Computed values

MoSi2-type PdTi2 was studied in r²SCAN+SOC, where its density of electronic states g(E) within roughly 0.2 eV on either side of the Fermi level equals 0.589 states/eV per atom and its average vF equals 4.478 10⁵ m/s.

the (1 1 0) CuZr4Sc surface (P4/mmm) (4.5 Å thick) was studied in r²SCAN+SOC, where its density of electronic states g(E) within roughly 0.2 eV on either side of the Fermi level equals 1.355 states/eV per atom.